Calculated properties

Calculations on interstitial Y in diamond cubic Si (Fd-3m) (charge 0, spin 3/2, about Td symmetry, nucleus: Y with 10 Si at 2.56 to 2.84 Å, part of the defect and with the most spin) with DD-PBE0 on HSE06 geometries (remark: the ground state is unsure; probably depends on the cell's size) yield a net unpaired spin inside the atomic Voronoi polyhedron of 0.383 electrons.